First-principles data

According to r²SCAN+rVV10, the reaction O-H* + MoOCl4 → O-MoOCl3* + HCl on amorphous Al2O3 with 7.2 OH per nm² (1.11 nm² cell) (remark: one patch of a glass that a learned potential made; other bonds change too; the slab has a lower form) has a final-state (FS) bond length of the new Mo–O bond of 1.77 angstrom. According to r²SCAN+rVV10, the reaction MoO2Cl2 → MoO2Cl* + Cl* (dissociative adsorption) on clean (101) facet of anatase TiO2 (1.16 nm² cell) has a formed Mo-O bond length in the final state (FS) of 1.82 angstrom and a formed Cl-Ti bond length in the final state (FS) of 2.25 angstrom. According to r²SCAN+rVV10, the reaction O-H* + MoF6 → O-MoF5* + HF on amorphous Ta2O5 with 4.7 OH per 100 Å² of surface (1.27 nm² cell) (remark: one patch of a glass that a learned potential made; other bonds change too; the slab has a lower form) has a final-state (FS) bond length of the new Mo–O bond of 1.76 angstrom. According to r²SCAN+rVV10, the reaction O-H* + (O)2MoCl3* → (O)3MoCl2* + HCl (later ligand exchange; following O-H* + MoCl5 → O-MoCl4* + HCl and then O-H* + O-MoCl4* → (O)2MoCl3* + HCl; the grafted Mo is bonded to two O of the surface) on amorphous SiO2 with 4.1×10¹⁴ OH/cm² (1.45 nm² cell) (remark: one patch of a glass that a learned potential made) has a formed Mo-O bond length in the final state (FS) of 2.07 angstrom. According to r²SCAN+rVV10, the reaction MoO2Br2 → MoO2Br* + Br* on amorphous HfO2 with 6.7 OH per 100 Å² of surface (1.19 nm² cell) (remark: one patch of a glass that a learned potential made; other bonds change too) has a final-state (FS) bond length of the new Mo–O bond of 1.80 angstrom and a final-state (FS) bond length of the new Br–Hf bond of 2.97 angstrom.